otherwise H-covered Si(001) with a (2×1) reconstruction, reaction PH2* + H* → PH* + H2(g) (elimination from an adsorbed fragment; the group's H leaves with the other site's H, and its P atom bonds to that site) at the two atoms of one dimer (Si-PH2 and Si-H), 2.36 nm² cell
functional: r²SCAN+rVV10
ΔZPE‡: -0.13 eV
zero-point vibrational energy (ZPVE) correction to the reaction energy for forming the separated products: -0.15 eV

4-atom molybdenum cluster supported on β-Si<sub>3</sub>N<sub>4</sub>(10-10) bearing 4.5 NH<sub>2</sub> and 4.5 NH per square nanometre, lowest form found, unreacted with the surface
functional: rev-vdW-DF2
remark: the same calculation in r2SCAN+rVV10 missed its lab check; may include a change of the surface itself; rests on an intact structure that is metastable against reacting with the surface; the program warned about an electronic state
E<sub>detach</sub> (one atom to an isolated adatom): 4.45 eV

an isolated pair of neutral N and Mo atoms, lowest electronic state found, spin-unrestricted
functional: scalar-relativistic r²SCAN
N<sub>α</sub> − N<sub>β</sub> at R = 0.15 Å: 1
N<sub>α</sub> − N<sub>β</sub> at R = 0.2 Å: 1
N<sub>α</sub> − N<sub>β</sub> at R = 0.25 Å: 1
N<sub>α</sub> − N<sub>β</sub> at R = 0.3 Å: 1
N<sub>α</sub> − N<sub>β</sub> at R = 0.35 Å: 1
N<sub>α</sub> − N<sub>β</sub> at R = 0.4 Å: 1

alpha-quartz silica (P3<sub>2</sub>21, #154), Cu<sub>i</sub>, charge 0, spin 1/2, about C2 symmetry, nucleus: O with 2 Si at 1.60 to 1.71 Å, 2.5 Å from the atom with the most spin, mean of 2 alike
functional: DFT-HSE06
remark: this charge is never the stable one
local p-channel spin population (PAW-sphere projection): 0.112 electrons

amorphous phase of InGaZnO<sub>4</sub> (270 K/ps quench), O atom (bonded to 1 In and 3 Ga at 1.92 to 2.54 Å), defect-free, quenched sample 4
functional: r²SCAN with semicore states
remark: such values missed their lab check; a learned potential made the glass
C_Q(¹⁷O): 2.35 MHz

zinc oxide, Sn<sub>Zn</sub>–V<sub>Zn</sub> complex, charge +2, spin 1, about Cs symmetry, nucleus: Zn with 4 O at 1.97 to 1.98 Å, 3.55 Å from the atom with the most spin, mean of 2 alike
functional: PBEsol on HSE06 geometries
remark: the isotropic part lacks core polarization
a<sub>iso</sub>(⁶⁷Zn): -2.22 MHz
axial hyperfine parameter b(⁶⁷Zn) (where A∥ = a + 2b): 0.20 MHz

antiparallel bilayer of PtS2 on H-MoTe2 sliding from AbA BaC to AbA CbA stacking, sites lettered from the bottom, anions in capitals, strained to a common lattice
functional: HSE06-D3(BJ) on r²SCAN+rVV10 geometries
remark: not checked against measurements
change in the electrostatic potential offset (upper vacuum plateau minus lower): -50.2 mV
switchable 2D polarization (half the absolute change in out-of-plane dipole moment per unit area): 0.222 pC/m

wurtzite AlN (P63mc), Au on Al's site, charge -2, no free-carrier scattering, 1e20 defects/cm³, averaged over directions
functional: PBEsol (partly with r²SCAN force constants) + T-matrix and Boltzmann transport
remark: the same calculation in r2SCAN missed its lab check on dopants that give free carriers; the defect's scattering is probably a little low; may not be converged in the phonon mesh; from a small supercell, whose images affect the defect strongly; rough, as an atom is too loosely held to be harmonic
lattice thermal conductivity κ<sub>L</sub> at 200 K: 134 W m⁻¹ K⁻¹
lattice thermal conductivity κ<sub>L</sub> at 400 K: 91.8 W m⁻¹ K⁻¹
lattice thermal conductivity κ<sub>L</sub> at 600 K: 68.8 W m⁻¹ K⁻¹

LaOs2B2 (Fddd), r2SCAN structure, axes a < b < c
functional: DFT-r2SCAN
ballistic conductance per unit area across the (001) plane: 0.321 ×10¹⁵ S/m²
ballistic conductance per unit area across the (100) plane: 0.196 ×10¹⁵ S/m²
ballistic conductance per unit area across the (010) plane: 0.335 ×10¹⁵ S/m²
ballistic conductance per unit area across the (110) plane: 0.251 ×10¹⁵ S/m²
ballistic conductance per unit area across the (101) plane: 0.263 ×10¹⁵ S/m²
ballistic conductance per unit area across the (011) plane: 0.343 ×10¹⁵ S/m²

P21/c-phase Hf<sub>0.5</sub>Zr<sub>0.5</sub>O<sub>2</sub> with an uncompensated oxygen-vacancy concentration of 3.12% of oxygen sites, stress-free, one quasi-random Hf16Zr16O62 cell
functional: r²SCAN+rVV10
average dynamical charge of Hf, Born (transverse): 5.28 e
average dynamical charge of Zr, Born (transverse): 5.00 e
average dynamical charge of O, Born (transverse): -2.65 e

bare Mo(110), surface Mo atom (bonded to 10 Mo, and to C of the adsorbate; level with the adsorbate-free surface's top heavy atom) beside intact adsorbed 1,2,4-triazole, coverage 0.89 per nm²
functional: r²SCAN on r²SCAN+rVV10 geometries
ground-state q<sub>Bader</sub>(Mo): 0.12 e
net Bader charge of the core-ionized molybdenum atom, core-hole charge included: -0.33 e

surface decomposition of SiH<sub>3</sub>F* to SiH<sub>3</sub>* + F* on the Si termination of CoSi<sub>2</sub>(111)
functional: r²SCAN+rVV10//rev-vdW-DF2
remark: the same calculation in rev-vdW-DF2 missed its lab check
forward barrier E<sub>a</sub>,fwd, referenced to the adsorbed reactant: 0.81 eV
transition-state energy referenced to the vapor-phase reactant: 0.55 eV

ordered Sc<sub>0.125</sub>Al<sub>0.875</sub>N (Cm, #8), B<sub>N</sub>, an ordered alloy, on the 2a site with 4 Al neighbours at a mean 1.94 Å, with the pure elements as reservoirs
functional: rev-vdW-DF2 with HSE06 band edges
remark: not checked against measurements
formation energy (E<sub>F</sub> = E<sub>g</sub>/2): 6.54 eV
thermodynamically stable charge state at E<sub>F</sub> = E<sub>VBM</sub> + E<sub>g</sub>/2: -1 e

gas-phase dissociative electron attachment e⁻ + Si(iBu)Cl2 → SiCl2 + iBu⁻
functional: CCSD(T)//ωB97X-D3(BJ)
remark: not checked against measurements
thermochemical onset at 0 K: 1.83 eV

a-In-Ga-O (cation ratio In:Ga = 1:5), O atom (bonded to 2 In and 1 Ga; 3.04 Å from the defect) at interstitial H (charge -1; as H on metal; nearest metals Ga at 1.6 Å, Ga at 2.0 Å, Ga at 2.4 Å, In at 3.1 Å and Ga at 3.2 Å)
functional: DFT-r2SCAN
remark: not checked against measurements; a learned potential made the glass; usually not the lowest form at this charge; without the cell's charged background, about 0.2 eV higher per unit of positive charge; with the core hole its sign may differ
initial-state O 1s core-level shift (CLS) from the mean O binding energy in the defect-free film: -0.55 eV
initial-state oxygen 1s core-electron binding energy minus that of the same atom without the defect: 0.09 eV

reaction H<sub>2</sub>O<sub>2</sub> + GeH<sub>2</sub>(GeH<sub>3</sub>)<sub>2</sub> → GeH<sub>2</sub>(OOH)(GeH<sub>3</sub>) + GeH<sub>4</sub> in aqueous solution, undissociated molecules at 1 mol/L in pure water, no explicit solvent
functional: ωB97M-V/SMD//B3LYP-D4
remark: checked against only a few measurements
reaction free energy at 25 °C: 14.4 kJ/mol
electronic reaction energy: 21.8 kJ/mol

copper (Fm-3m, #225), Ag solute atom at the (111) surface, unreconstructed, with the B step (close-packed, with a triangular microfacet), on the vicinal (332) surface with terraces 11.7 Å wide, one Ag per 7.6 Å of step, with Ag in place of a top-layer Cu atom in the terrace's middle
functional: DFT-PBEsol
height relative to the unrelaxed terrace: 0.22 Å
shortest silver-copper distance: 2.58 Å

the gas-phase dissociative electron attachment e⁻ + GeH2(NMe2)2 → GeH(NMe2)2 + H⁻
functional: B2GP-PLYP-D3(BJ)//ωB97X-D3(BJ)
remark: not checked against measurements
thermochemical onset at 0 K: 2.84 eV

*CH<sub>2</sub>F<sub>2</sub> → *CHF<sub>2</sub> + *H over Ir(211)
functional: harmonic transition-state theory on RPBE//rev-vdW-DF2
log10 of the site-normalized backward rate constant in s⁻¹ at unit coverages, 300 °C: 2.9
log10 of the reactive sticking probability at 300 °C: -7.6

SiO(C<sub>6</sub>H<sub>4</sub>O<sub>2</sub>)(OH)<sub>2</sub>²⁻ (aq), tetrahedral, singlet, ligand bound by 1 phenolic O; ligand, in any protonation state: catecholate
functional: ωB97M-V/SMD//B3LYP-D4 with no outer waters
Wiberg bond order from Si to the ligand's phenolic O: 0.60
Wiberg bond index (WBI) of the Si–oxo bond: 1.10
smallest Si–O(hydroxide) Wiberg bond index (WBI): 0.66
max Wiberg BO for Si–hydroxo bonds: 0.72

Si-terminated MoSi<sub>2</sub>(10-11) slab (hexagonal bulk structure) with SiCl<sub>3</sub>OH adsorbed
functional: rev-vdW-DF2
remark: this method missed its lab check
surface binding energy of the adsorbate, E<sub>b</sub> (negative if bound): -0.56 eV
E<sub>form</sub> using H<sub>2</sub>O, SiH<sub>4</sub>, HCl and H<sub>2</sub> gases as references: -3.84 eV

clean TiN (100) facet, reaction WOCl4 → WOCl3* + Cl*, 1.16 nm² cell
functional: RPBE//r²SCAN+rVV10
remark: not checked against measurements
ΔE<sub>rxn</sub> (separated reactants → adsorbed products): -2.44 eV

4H-structured GdScO<sub>3</sub>, stress-free
functional: r²SCAN+rVV10
remark: not checked against measurements; the 4H hexagonal cell's phonons weren't tested
ΔE vs. perovskite: 584.1 meV per formula unit

atomic F adsorbed on θ-TaN(0001), with a full layer of NH in the places of the next N, coverage 1.12 per nm²
functional: RPBE
remark: an idealized termination; at best metastable, as a reacted form is lower in r2SCAN+rVV10; a bond of the surface opens
shortest bond length between an F atom of the adsorbate and an Ta atom of the surface: 1.95 Å

filled β-Mn-type Mo<sub>3</sub>Ni<sub>2</sub>N, r2SCAN structure
functional: PBEsol + Boltzmann transport with a constant mean free path
remark: not checked against measurements
three-axis-averaged transverse orbital Δρ/ρ(0) at Bℓ = 100 T nm (ℓ the mean free path): 2.7 %
three-axis-averaged transverse orbital Δρ/ρ(0) at Bℓ = 1000 T nm (ℓ the mean free path): 64 %
orbital Δρ<sub>∥</sub>/ρ<sub>0</sub> averaged over three axes at Bℓ = 100 T·nm: 1.6 %
orbital Δρ<sub>∥</sub>/ρ<sub>0</sub> averaged over three axes at Bℓ = 1000 T·nm: 23 %

the aqueous equilibrium [Cu(H2O)6]²⁺ + NH3 ⇌ [Cu(NH3)(H2O)4]²⁺ + 2 H2O
functional: PBE0-D3(BJ)/SMD//B3LYP-D4 with 12 explicit outer waters
remark: the same calculation in ωB97M-V/SMD missed its lab check; the method's mean absolute error on like measurements is 2.2 log units
lg K for complex formation at 25 °C: 8.5

one gallium atom on an unsupported 1H-MoSe<sub>2</sub> monolayer with a pair of selenium vacancies stacked directly above one another in the two faces
functional: rev-vdW-DF2 on r²SCAN+rVV10 geometries
remark: the same calculation in r2SCAN+rVV10 missed its lab check
binding energy at the most stable site, relative to the free atom (positive = bound): 2.29 eV
energy at the penetration transition state, referenced to the free atom: 0.11 eV
most favorable site energy, adatom on the perfect sheet as reference: -1.17 eV
energy at the through-sheet saddle point with respect to an adatom on the defect-free sheet: 1.23 eV

GaN(0001) with H<sub>2</sub>O on one quarter of the topmost Ga atoms and OH on all the others, band of the O-H stretch of hydrogen-bonded OH bonded to Ga (one mode per cell), 1.0 nm² cell
functional: r²SCAN+rVV10
remark: the slab has an unscreened polarization field
harmonic vibrational frequency: 3640 cm⁻¹
harmonic frequency with H replaced by D: 2650 cm⁻¹

bare W(110), Mo(CO)6 adsorbed on a full inhibitor layer of 1,2,4-triazole (bound by triazole → C2H3N3*; 2.7 per nm²), less one molecule per cell,, 1.48 nm² cell
functional: r²SCAN+rVV10
shortest distance from the molecule's C to the surface's W: 2.04 Å
precursor Mo height relative to the top of the undisturbed layer (highest heavy atom): 0.3 Å
adsorbate net charge from Bader analysis: -2.79 e

TiC (Fm-3m), B trapped at a vacancy of C
functional: PBEsol on rescaled r²SCAN geometries
remark: not checked against measurements
base-10 logarithm of the number of vacancies per host atom needed to bind half of the boron atoms at 100 °C: -17.2
base-10 logarithm of the number of vacancies per host atom needed to bind half of the boron atoms at 400 °C: -9.6
base-10 logarithm of the number of vacancies per host atom needed to bind half of the boron atoms at 800 °C: -6.1

Pca2_1 Hf<sub>0.5</sub>Zr<sub>0.5</sub>O<sub>2</sub> (011) slab in vacuum (10 cation layers), polar axis c, Hf and Zr in alternate planes, bare
functional: PBEsol on r²SCAN+rVV10 geometries
remark: not checked against measurements; it may have no barrier to the lower form; only metastable
difference in vacuum energy level, positively poled face minus negatively poled face: -2.22 eV

fluorine–indium neutral-atom pair in isolation, lowest electronic state found, classical scattering by the repulsive part of the potential, by centre-of-mass energy
functional: scalar-relativistic PBE0
remark: not checked against measurements
σ<sub>MT</sub>(E = 100 eV): 3.19 Å²
σ<sub>MT</sub>(E = 300 eV): 1.87 Å²
σ<sub>MT</sub>(E = 1000 eV): 0.932 Å²
σ<sub>MT</sub>(E = 3000 eV): 0.432 Å²